Computed values

Compound & Space group & Case & Theory & Remark & Result \\
\hline
hexagonal La2O3 & P-3m1 & zirconium incorporated on the lanthanum sublattice neighboring germanium incorporated on the lanthanum sublattice, q = -2 & DFT-r2SCAN & - & La Bader charge (one atom, 5.0 Å from the defect center) 2.04 e \\
Rh(111) (clean surface) & - & C atom (bonded to 3 H and Si; one of 2 alike) of intact adsorbed SiMe2Cl2, at a coverage of 1.01/nm² & r2SCAN ΔSCF on r2SCAN+rVV10 geometries & not checked against measurements; at best metastable, as a reacted form is lower; the hole is probably overscreened in this small cell & core-level C 1s binding-energy shift (relative to C bonded to 3 H and Si in gaseous SiMe2Cl2, after adding the adsorbate-free surface's work function) -0.78 eV; final-state (screening) part of the C 1s shift (relative to C bonded to 3 H and Si in gaseous SiMe2Cl2, after adding the adsorbate-free surface's work function) -2.04 eV \\
wurtzite GaN & P63mc & gallium vacancy defect neighboring manganese incorporated on the gallium sublattice, charge +2, spin 5/2, about Cs symmetry, nucleus: Ga with 4 N at 1.92 to 2.00 Å, 3.17 Å from the atom with the most spin, mean of 2 alike & PBEsol on HSE06 geometries & a state with opposed spins is lower; the ground state is unsure; not a gapped ground state in this method & e²qQ/h for ⁶⁹Ga 26.2 MHz; local spin population from Voronoi analysis 0.012 electrons \\
product complex (PC) for NiClI + HI → NiI2 + HCl (protolysis, gas phase) & - & 2S+1 = 3 & PW6B95-D3(BJ)//ωB97X-D3(BJ) & not checked against measurements & ΔH(298 K) relative to separated reactants -51.5 kJ/mol \\
SiH4 on NbSi2(10-12) with Si termination and an Nb precoverage of 16.9 per nm² & - & surface cell area 1.53 nm² & rev-vdW-DF2 & the surface itself rearranges; the layer rearranges into a lower form than its reference; an adsorbed state may be short-lived; it may split as it lands; the layer is metastable & net Bader charge of the adsorbate -1.25 e; adsorption-induced work function shift Δφ 0.05 eV; largest harmonic frequency of the adsorbed species 2107 1/cm \\
Si0.5Ge0.5(100), with OH on each dimer's Si and H on its Ge, on alternate sides of the row & - & etch step (*GeH)(*Si)2Si(OH) + HBr(g) → (*Si)2SiBr(OH) + *GeH2 (HBr breaking the Si-Ge dimer bond), at a site where one Si atom starts bonded to O at 1.66, Si at 2.35, Si at 2.37, Ge at 2.47 Å, 1.22 nm² cell & r2SCAN+rVV10 & one random arrangement of the alloy & zero-point contribution to the reaction energy, referenced to the separated reactants and taken to the product 0.07 eV \\
first reaction intermediate formed when the OH⁻ ion cleaves the Si-Ge bond of SiH2(GeH3)-GeH3 (a model cluster for SiGe) in aqueous solution & - & no further explicit waters, etchant at 1 mol/L, associative path; at this point: adduct & B3LYP-D4/C-PCM & - & Si–Ge distance to the leaving group 2.598 Å; Si-O bond length (entering group) 1.723 Å; bond angle between the newly attached and departing groups 84 deg \\
(0001)-oriented α-Al2O3 with its surface hydroxylated to 15.3 bridging OH per nm² & - & C atom (bonded to 3 H and C; one of 6 alike) of intact adsorbed Al(iBu)3, at a coverage of 0.73/nm² & PBEsol ΔSCF on r2SCAN+rVV10 geometries & not checked against measurements & core-level C 1s binding-energy shift (relative to C bonded to 3 H and C in gaseous Al(iBu)3, a mean over 6 such atoms) -1.59 eV \\